Calculated properties

compound & functional & Hirshfeld charge of In in the first product [e] & new H–F bond length in the second product [Å] & MBO(H–F) for the new bond in the second product \\
\hline
the gas-phase abstraction InF3 + H → InF2 + HF & ωB97X-D3(BJ) & 0.71 & 0.93 & 0.97 \\